DFT results

Al4ZnIr5 in P4/mmm by r2SCAN meta-GGA → ⟨V_Bader⟩(Ir) 21.6 Å³, ⟨V_Bader⟩(Zn) 9.6 Å³, ⟨V_Bader⟩(Al) 4.1 Å³
PbLiRbO3 in P2_1/m by r²SCAN+SOC → VB spin splitting 0.00 meV, spin-splitting parameter α of the valence band 0.00 eV Å, spin-orbit-induced spin splitting in the conduction band 0.00 meV, linear spin-splitting coefficient of the conduction band 0.00 eV Å